DFT results

When Sr2BiTaO6 (space group #12) is calculated with DFT (r2SCAN), the density ρ is 7.43 g/cm3, the energy above the convex hull of competing phases is 46 meV per atom and the cohesive energy Ec is 5.84 eV atom⁻¹.
When Sr2SnSe3 (space group #44) is calculated with PBEsol, on the structure from r2SCAN+rVV10, of the electrons alone, at long wavelengths, the PBEsol refractive index is 2.828 and the optical birefringence from the PBEsol functional is 0.276.
When CaZnSi (space group #194) is calculated with r2SCAN+rVV10, from the Fermi surface, the average Drude plasma frequency is 1.55 eV.
We ran PBEsol, harmonic on Zn3Te (space group #221) and found that its PBEsol frequency of the lowest zone-center optical mode (imaginary given as negative) is -84 cm^-1, its highest Γ-point phonon frequency without LO-TO splitting (PBEsol) is 130 cm^-1, its PBEsol-calculated frequency of the lowest-lying cell-doubling phonon (negative for an unstable mode) is -60 cm^-1, its GGA-PBEsol frequency of the leading phonon instability (negative, 0 if absent) is -84 cm^-1 and its upper edge of the PBEsol phonon spectrum is 137 cm^-1.